First-principles data

At the PET-OMAD-S (machine-learned potential) level, MgGeN₂ (I4̄2d) shows a bulk modulus of 151 GPa.
According to DFT-PBEsol, a neutral fluorine vacancy in CsNaPbF₆ (P312) (27-atom cell, μi = μi(pure element)) has a ΔEf of 3.07 eV.
According to MS-B86bl, Nb substituting for Hf in full-Heusler HfNi2Sn (Fm-3m) (1 in 8) has a density of states N(E) averaged over approximately EF ± 0.4 eV of 0.490 states/eV per atom.
At the DFT-PBEsol level, Ca₄AgCuN₂ (Amm2) shows a V/N of 19.1 Å³ per atom.